Calculated properties

crystal  symmetry  functional  remark  result
Ag3 S4 Ta1  #215  r2SCAN+rVV10  -  B/G 2.44; speed of longitudinal sound waves 2.88 km/s; shear sound velocity 1.48 km/s; vm 1.66 km/s; ΘD 165 K; minimum lattice thermal conductivity κ_min 0.36 W/(m·K)
Rh1 Sc8  #139  r2SCAN meta-GGA  -  CIELAB lightness 75; CIE 1976 a* coordinate 3; CIE 1976 b* coordinate 12; metric chroma C*ab 12
Br6 Li1 Pb1 Pu1  #163  r2SCAN+U  -  mean atomic volume 33 Å³/atom
Mn3In4Cl10  I4/mmm  r2SCAN+U+rVV10  -  mean atomic volume 26 Å³/atom
Ca3 Sb3 Sr1  #198  r2SCAN+rVV10  metallic, and in good metals electrons carry most of the heat  B/G 2.08; speed of longitudinal sound waves 3.92 km/s; shear sound velocity 2.12 km/s; vm 2.37 km/s; ΘD 224 K; minimum lattice thermal conductivity κ_min 0.46 W/(m·K)
Ba5 Ge1 Si2  #140  r2SCAN meta-GGA  -  shear modulus 15.5 GPa; Young's modulus of elasticity 38.7 GPa; Poisson's ratio 0.25; crystal density 4.49 g cm⁻³; hydrostatic bulk modulus 25.7 GPa; A^U 0.19
Pd5Cu4Ga  P4/mmm  r2SCAN meta-GGA  metallic, and in good metals electrons carry most of the heat  B/G 3.39; speed of longitudinal sound waves 4.77 km/s; shear sound velocity 2.19 km/s; vm 2.47 km/s; ΘD 310 K; minimum lattice thermal conductivity κ_min 0.90 W/(m·K)
Ir3 Se4 Te2  #12  r2SCAN meta-GGA  -  elastic stiffness constant C11 241 GPa; elastic stiffness constant C12 78.6 GPa; elastic stiffness constant C13 86.7 GPa; elastic stiffness constant C22 218 GPa; elastic stiffness constant C23 70.2 GPa; elastic stiffness constant C33 121 GPa
Ca2 Cu4 Ge3 Sn1  #115  r2SCAN meta-GGA  -  DOS at the Fermi level 0.35 per eV per atom
Mg2 Ni15 Sr2  #166  r2SCAN meta-GGA  -  formation energy 0.0 eV per atom
Pd5PtIn2  Pbam  r2SCAN meta-GGA  -  first-neighbor distance r(Pd–In) 2.82 Å; first-neighbor distance r(Pd–Pt) 2.82 Å
Ag1 Np3 O12 Rb4  #229  r2SCAN meta-GGA  -  electron density-of-states effective mass 24 mₑ; effective DOS Nc (T = 300 K) 2.9e+21 per cm³; separation between the lowest conduction band and the next one of the same spin 0.45 eV; density of states effective mass of holes 26 mₑ; effective density of states for holes at T = 300 K 3.3e+21 per cm³; VB1–VB2 splitting in the spin channel of the VBM 0.11 eV
B1 Cl5 Sc2 Y2  #12  r2SCAN meta-GGA  -  hyperbolic bandwidth 0.67 eV; interband ε2 averaged over 800–2500 nm 1.5
Br5 Cl2 Cs3 Mg2  #139  r2SCAN+rVV10  -  electron density-of-states effective mass 0.51 mₑ; effective DOS Nc (T = 300 K) 9.1e+18 per cm³; energy difference between the first and second conduction bands 0.79 eV; hole effective mass 4.4 mₑ; density of states effective mass of holes 10 mₑ; effective density of states for holes at T = 300 K 7.9e+20 per cm³
Pd4Au3Bi  I4/mmm  HSE06 hybrid DFT  -  calculated energy gap including spin-orbit interaction 0.00 eV
Ho1 Mo1 O6 Sr2  #14  r2SCAN+U  4f levels left out  energy above the convex hull 0.0 meV per atom; crystal density 6.39 g cm⁻³; total magnetization excluding 4f moments 1 μB per formula unit
Co8 Fe1  #139  r2SCAN meta-GGA  -  principal EFG component Vzz at the Fe site 0.18 ×10²¹ V/m²; asymmetry parameter of the electric field gradient at Fe 0.00
Au1 Ni1 Pt4  #123  r2SCAN meta-GGA  -  absorptive part of the interband relative permittivity at 0.5 eV 123; absorptive part of the interband relative permittivity at 0.75 eV 75; absorptive part of the interband relative permittivity at 1 eV 53; absorptive part of the interband relative permittivity at 1.25 eV 36; absorptive part of the interband relative permittivity at 1.5 eV 27; absorptive part of the interband relative permittivity at 2 eV 18
As2 Ca2 Cu1  #12  r2SCAN meta-GGA  -  DOS at the Fermi level 0.066 per eV per atom
Au2 Ga6 Pd1  #71  r2SCAN meta-GGA  -  bulk elastic modulus 84 GPa
Cs2ZnVS4  Fddd  r2SCAN+rVV10 shifted to the HSE06 gap  -  calculated absorption threshold measured from the band-gap energy 0.04 eV; energy at which direct absorption first reaches 10 per micrometre 2.78 eV; linear absorption coefficient (direct transitions, 589 nm) 0.00 per μm; ideal solar cell efficiency for a 0.5 μm thick absorber with direct absorption only 9.7 %
Gd6FeCl10  P-1  r2SCAN+rVV10  -  energy above the convex hull 3 meV per atom; cohesive energy of the solid 4.72 eV per atom; crystal density 4.83 g cm⁻³
Ru4 Ta1 Ti3  #47  r2SCAN meta-GGA  -  elastic stiffness constant C11 451 GPa; elastic stiffness constant C12 136 GPa; elastic stiffness constant C13 137 GPa; elastic stiffness constant C22 393 GPa; elastic stiffness constant C23 194 GPa; elastic stiffness constant C33 391 GPa
Nb4BBi2  I4/m  r2SCAN meta-GGA  metallic, and in good metals electrons carry most of the heat  B/G 1.61; speed of longitudinal sound waves 4.53 km/s; shear sound velocity 2.65 km/s; vm 2.93 km/s; ΘD 327 K; minimum lattice thermal conductivity κ_min 0.76 W/(m·K)